Computed values

SrYAu2Ga2 (P-3m1) by DFT (PBEsol) -> single-crystal elastic constant C33 83.10 GPa, single-crystal elastic constant C44 27.68 GPa, orientationally averaged unscreened plasma frequency 4.229 eV, ħω_p,ab 4.464 eV, bare c-axis plasma frequency ω<sub>p</sub>,c 3.717 eV, ρ<sub>0λ</sub> averaged over transport directions 16.43 10⁻¹⁶ Ω m²
NbNiGe (I4/mmm) by DFT (PBEsol) -> single-crystal elastic constant C33 367.0 GPa, single-crystal elastic constant C44 90.21 GPa, orientationally averaged unscreened plasma frequency 3.009 eV, ħω_p,ab 2.662 eV, bare c-axis plasma frequency ω<sub>p</sub>,c 3.604 eV, ρ<sub>0λ</sub> averaged over transport directions 15.73 10⁻¹⁶ Ω m²
SrSe3 (P-421m) by DFT (PBEsol) -> single-crystal elastic constant C33 71.80 GPa, single-crystal elastic constant C44 26.85 GPa, ν<sub>VRH</sub> 0.233, polycrystalline longitudinal elastic wave velocity v<sub>l</sub> 3.729 km/s, v<sub>t</sub> (polycrystal) 2.200 km/s, θ<sub>D</sub> from elastic constants 249.5 K
Nb3TiRh2 (P4mm) by DFT (PBEsol) -> single-crystal elastic constant C33 272.4 GPa, single-crystal elastic constant C44 60.94 GPa, ν<sub>VRH</sub> 0.411, polycrystalline longitudinal elastic wave velocity v<sub>l</sub> 5.304 km/s, v<sub>t</sub> (polycrystal) 2.062 km/s, θ<sub>D</sub> from elastic constants 276.2 K
tetragonal Cr<sub>3</sub>S<sub>2</sub> (I4/mmm) by rVV10 -> single-crystal elastic constant C33 81.78 GPa, single-crystal elastic constant C44 3.15 GPa, ν<sub>VRH</sub> 0.330
tetragonal Sr<sub>2</sub>SeF<sub>2</sub> (I4/mmm) by DFT-LDA -> single-crystal elastic constant C33 110.0 GPa, single-crystal elastic constant C44 20.72 GPa, ν<sub>VRH</sub> 0.294, polycrystalline longitudinal elastic wave velocity v<sub>l</sub> 4.501 km/s, v<sub>t</sub> (polycrystal) 2.431 km/s, θ<sub>D</sub> from elastic constants 300.1 K
trigonal PtPbPO<sub>6</sub> (P312) by DFT (PBEsol) -> single-crystal elastic constant C33 57.41 GPa, single-crystal elastic constant C44 45.28 GPa, ν<sub>VRH</sub> 0.262, polycrystalline longitudinal elastic wave velocity v<sub>l</sub> 4.324 km/s, v<sub>t</sub> (polycrystal) 2.456 km/s, θ<sub>D</sub> from elastic constants 350.6 K
Sc2CuAl3 (R-3m) by DFT (PBEsol) -> single-crystal elastic constant C33 203.2 GPa, single-crystal elastic constant C44 62.52 GPa, orientationally averaged unscreened plasma frequency 4.602 eV, ħω_p,ab 4.454 eV, bare c-axis plasma frequency ω<sub>p</sub>,c 4.886 eV, ρ<sub>0λ</sub> averaged over transport directions 10.88 10⁻¹⁶ Ω m²
hexagonal Hf<sub>2</sub>CuC (P6<sub>3</sub>/mmc) by DFT (PBEsol) -> single-crystal elastic constant C33 202.6 GPa, single-crystal elastic constant C44 26.62 GPa, ν<sub>VRH</sub> 0.353, polycrystalline longitudinal elastic wave velocity v<sub>l</sub> 4.279 km/s, v<sub>t</sub> (polycrystal) 2.037 km/s, θ<sub>D</sub> from elastic constants 276.5 K
Ge3Si2C (P3m1) by DFT (PBEsol) -> single-crystal elastic constant C33 219.3 GPa, single-crystal elastic constant C44 55.36 GPa, ν<sub>VRH</sub> 0.242, empirically estimated Vickers hardness 8.676 GPa, polycrystalline longitudinal elastic wave velocity v<sub>l</sub> 6.213 km/s, v<sub>t</sub> (polycrystal) 3.623 km/s
rhombohedral SrSc<sub>2</sub>HfO<sub>6</sub> (R3) by HISS -> single-crystal elastic constant C33 229.2 GPa, single-crystal elastic constant C44 72.83 GPa, ν<sub>VRH</sub> 0.293, polycrystalline longitudinal elastic wave velocity v<sub>l</sub> 6.749 km/s, v<sub>t</sub> (polycrystal) 3.654 km/s, θ<sub>D</sub> from elastic constants 519.4 K
trigonal KLaSrF<sub>6</sub> (P3) by DFT (PBEsol) -> single-crystal elastic constant C33 117.8 GPa, single-crystal elastic constant C44 28.81 GPa, ν<sub>VRH</sub> 0.289, polycrystalline longitudinal elastic wave velocity v<sub>l</sub> 4.655 km/s, v<sub>t</sub> (polycrystal) 2.536 km/s, θ<sub>D</sub> from elastic constants 341.7 K
trigonal Na<sub>6</sub>OTe<sub>2</sub> (P-3m1) by DFT (PBEsol) -> single-crystal elastic constant C33 41.70 GPa, single-crystal elastic constant C44 17.80 GPa, ν<sub>VRH</sub> 0.244, polycrystalline longitudinal elastic wave velocity v<sub>l</sub> 3.829 km/s, v<sub>t</sub> (polycrystal) 2.227 km/s, θ<sub>D</sub> from elastic constants 258.3 K
trigonal Mg<sub>6</sub>Pd<sub>2</sub>Al (P-3m1) by DFT (PBEsol) -> single-crystal elastic constant C33 135.2 GPa, single-crystal elastic constant C44 22.24 GPa, ν<sub>VRH</sub> 0.329, polycrystalline longitudinal elastic wave velocity v<sub>l</sub> 4.947 km/s, v<sub>t</sub> (polycrystal) 2.497 km/s, θ<sub>D</sub> from elastic constants 318.8 K
Ti2Pt3 (I4/mmm) by r2SCAN meta-GGA -> single-crystal elastic constant C33 352.6 GPa, single-crystal elastic constant C44 94.15 GPa, ν<sub>VRH</sub> 0.343, polycrystalline longitudinal elastic wave velocity v<sub>l</sub> 4.622 km/s, v<sub>t</sub> (polycrystal) 2.259 km/s, θ<sub>D</sub> from elastic constants 304.5 K
MoNiSi2 (P4/nmm) by DFT (PBEsol) -> single-crystal elastic constant C33 321.0 GPa, single-crystal elastic constant C44 137.1 GPa, ν<sub>VRH</sub> 0.265, polycrystalline longitudinal elastic wave velocity v<sub>l</sub> 7.317 km/s, v<sub>t</sub> (polycrystal) 4.140 km/s, θ<sub>D</sub> from elastic constants 585.9 K
rhombohedral LiCaSeCl (R3m) by DFT (PBEsol) -> single-crystal elastic constant C33 35.70 GPa, single-crystal elastic constant C44 4.27 GPa, ν<sub>VRH</sub> 0.427, polycrystalline longitudinal elastic wave velocity v<sub>l</sub> 3.377 km/s, v<sub>t</sub> (polycrystal) 1.204 km/s, θ<sub>D</sub> from elastic constants 132.3 K
LaAgMo2O8 (I-4) by DFT (PBEsol) -> single-crystal elastic constant C33 111.4 GPa, single-crystal elastic constant C44 18.14 GPa, ν<sub>VRH</sub> 0.363, polycrystalline longitudinal elastic wave velocity v<sub>l</sub> 4.434 km/s, v<sub>t</sub> (polycrystal) 2.058 km/s, θ<sub>D</sub> from elastic constants 289.1 K
Zr6CoIn2 (P-62m) by HSE06 hybrid DFT -> single-crystal elastic constant C33 181.4 GPa, single-crystal elastic constant C44 56.62 GPa, ν<sub>VRH</sub> 0.287, polycrystalline longitudinal elastic wave velocity v<sub>l</sub> 4.974 km/s, v<sub>t</sub> (polycrystal) 2.716 km/s, θ<sub>D</sub> from elastic constants 324.6 K
tetragonal Sr<sub>4</sub>ZnAu (P4/mmm) by DFT (PBEsol) -> single-crystal elastic constant C33 43.74 GPa, single-crystal elastic constant C44 0.54 GPa, ν<sub>VRH</sub> 0.413
tetragonal TiSiO<sub>4</sub> (I-4m2) by PBEsol+U -> single-crystal elastic constant C33 301.3 GPa, single-crystal elastic constant C44 84.54 GPa, ν<sub>VRH</sub> 0.310, polycrystalline longitudinal elastic wave velocity v<sub>l</sub> 9.383 km/s, v<sub>t</sub> (polycrystal) 4.923 km/s, θ<sub>D</sub> from elastic constants 754.4 K
hexagonal MgRh<sub>6</sub>Si<sub>4</sub> (P-6m2) by DFT (PBEsol) -> single-crystal elastic constant C33 278.3 GPa, single-crystal elastic constant C44 107.8 GPa, ν<sub>VRH</sub> 0.328, polycrystalline longitudinal elastic wave velocity v<sub>l</sub> 6.331 km/s, v<sub>t</sub> (polycrystal) 3.201 km/s, θ<sub>D</sub> from elastic constants 444.3 K
tetragonal Ti<sub>4</sub>WPd<sub>3</sub> (P4/mmm) by DFT (PBEsol) -> single-crystal elastic constant C33 227.1 GPa, single-crystal elastic constant C44 54.78 GPa, ν<sub>VRH</sub> 0.391, polycrystalline longitudinal elastic wave velocity v<sub>l</sub> 5.007 km/s, v<sub>t</sub> (polycrystal) 2.122 km/s, θ<sub>D</sub> from elastic constants 287.5 K
MgY2Rh (P4/mmm) by HSE06 hybrid DFT -> single-crystal elastic constant C33 59.58 GPa, single-crystal elastic constant C44 31.36 GPa, ν<sub>VRH</sub> 0.319, polycrystalline longitudinal elastic wave velocity v<sub>l</sub> 4.209 km/s, v<sub>t</sub> (polycrystal) 2.170 km/s, θ<sub>D</sub> from elastic constants 251.6 K
tetragonal BaMgGa (P4/nmm) by DFT (PBEsol) -> single-crystal elastic constant C33 33.85 GPa, single-crystal elastic constant C44 13.90 GPa, orientationally averaged unscreened plasma frequency 2.990 eV, ħω_p,ab 3.573 eV, bare c-axis plasma frequency ω<sub>p</sub>,c 1.137 eV, ρ<sub>0λ</sub> averaged over transport directions 19.71 10⁻¹⁶ Ω m²
tetragonal Sc<sub>4</sub>In<sub>2</sub>O (I4/mmm) by DFT (PBEsol) -> single-crystal elastic constant C33 147.9 GPa, single-crystal elastic constant C44 13.81 GPa, ν<sub>VRH</sub> 0.319, polycrystalline longitudinal elastic wave velocity v<sub>l</sub> 5.062 km/s, v<sub>t</sub> (polycrystal) 2.611 km/s, θ<sub>D</sub> from elastic constants 321.4 K
La2PtSe (R-3m) by DFT (PBEsol) -> single-crystal elastic constant C33 121.7 GPa, single-crystal elastic constant C44 24.49 GPa, orientationally averaged unscreened plasma frequency 2.550 eV, ħω_p,ab 2.867 eV, bare c-axis plasma frequency ω<sub>p</sub>,c 1.752 eV, ρ<sub>0λ</sub> averaged over transport directions 32.39 10⁻¹⁶ Ω m²
hexagonal Zr<sub>6</sub>AuP<sub>2</sub> (P-62m) by DFT (PBEsol) -> single-crystal elastic constant C33 198.9 GPa, single-crystal elastic constant C44 79.02 GPa, ν<sub>VRH</sub> 0.297, polycrystalline longitudinal elastic wave velocity v<sub>l</sub> 5.417 km/s, v<sub>t</sub> (polycrystal) 2.911 km/s, θ<sub>D</sub> from elastic constants 362.3 K
hexagonal CaAuSb (P6<sub>3</sub>mc) by HSE06 hybrid DFT -> single-crystal elastic constant C33 33.73 GPa, single-crystal elastic constant C44 28.50 GPa, ν<sub>VRH</sub> 0.243, polycrystalline longitudinal elastic wave velocity v<sub>l</sub> 3.278 km/s, v<sub>t</sub> (polycrystal) 1.910 km/s, θ<sub>D</sub> from elastic constants 215.3 K
tetragonal SrFeCoSi<sub>2</sub> (I-4m2) by HISS -> single-crystal elastic constant C33 86.10 GPa, single-crystal elastic constant C44 63.63 GPa, ν<sub>VRH</sub> 0.140, polycrystalline longitudinal elastic wave velocity v<sub>l</sub> 5.954 km/s, v<sub>t</sub> (polycrystal) 3.853 km/s, θ<sub>D</sub> from elastic constants 492.8 K
trigonal Zn<sub>2</sub>Al<sub>2</sub>Se<sub>3</sub>Te<sub>2</sub> (P-3m1) by rVV10 -> single-crystal elastic constant C33 58.50 GPa, single-crystal elastic constant C44 12.10 GPa, ν<sub>VRH</sub> 0.292
trigonal HfNb<sub>2</sub>Se<sub>6</sub> (P-31m) by rVV10 -> single-crystal elastic constant C33 52.10 GPa, single-crystal elastic constant C44 14.53 GPa, ν<sub>VRH</sub> 0.240